Q: What does HSE06 give for V_Sc (q = 0) (site 2 of 3) in monoclinic ScAlN2 (P2/m) (32-atom supercell, referenced to the pure elements) (remark: doubtful: it includes the strain energy of another functional's geometry)?
A: The formation energy E_f is 10.64 eV.

Q: What does HSE06 give for Cs_i (q = 0) in tetragonal CsSrF3 (P4/mbm) (30-atom supercell, referenced to the pure elements) (remark: doubtful: it includes the strain energy of another functional's geometry)?
A: The formation energy E_f is 4.86 eV.

Task: estimate the r2SCAN result for a neutral Ti vacancy in CrTi2ZrN4 (I4/mmm) (32-atom cell, from the pure elements).
Answer: formation energy E_f 2.95 eV

Q: What does HSE06+D3(BJ) give for V_Te (q = 0) (site 5 of 6) in monoclinic TaTe3 (P2_1/m) (32-atom cell, Ta-rich growth conditions) (remark: doubtful: it includes the strain energy of another functional's geometry)?
A: The formation energy E_f is 2.55 eV.

Task: estimate the LDA result for V_Ag (q = 0) (12-fold site) in tetragonal Ag4CuIn (P4/mmm) (24-atom supercell, referenced to the pure elements) (remark: doubtful: it includes the strain energy of another functional's geometry).
Answer: formation energy E_f 0.80 eV

Task: estimate the r²SCAN+D3(BJ) result for Vac_V (q = 0) in monoclinic VIrO5 (C2/c) (28-atom supercell, referenced to the pure elements).
Answer: formation energy E_f 11.01 eV

Q: What does HSE06 give for a neutral Sn-on-Se antisite (next to 3 In and 1 Mg) in MgSnIn4Se8 (R3m) (28-atom cell, from the pure elements) (remark: doubtful: it includes the strain energy of another functional's geometry)?
A: The formation energy E_f is 2.67 eV.

Q: What does r²SCAN+SOC give for V_Pb (q = 0) (site 3 of 4) in triclinic Pb7SnSe8 (P-1) (32-atom supercell, referenced to the pure elements) (remark: doubtful: it includes the strain energy of another functional's geometry)?
A: The formation energy E_f is 1.21 eV.

Q: What does PBEsol give for Zn_Cd (q = 0) (site 2 of 4) in trigonal MgCd4Zn3O8 (P3m1) (48-atom supercell, referenced to the pure elements)?
A: The formation energy E_f is -1.02 eV.

Task: estimate the HSE06 result for O_i (q = 0) in tetragonal Pt2Ge (I4/mmm) (24-atom cell, Ge-rich growth conditions) (remark: doubtful: it includes the strain energy of another functional's geometry).
Answer: formation energy E_f 1.19 eV

Q: What does PBEsol give for a neutral Ni-on-Pd antisite (next to 4 Ni and 8 Pd) in Pd3Ni (P4/mmm) (32-atom cell, Pd-rich)?
A: The formation energy E_f is 0.15 eV.

Q: What does PBEsol+D3(BJ) give for V_Pb (q = 0) in tetragonal RbPb2Br5 (I4/mcm) (32-atom supercell, referenced to the pure elements) (remark: doubtful: it includes the strain energy of another functional's geometry)?
A: The formation energy E_f is 4.00 eV.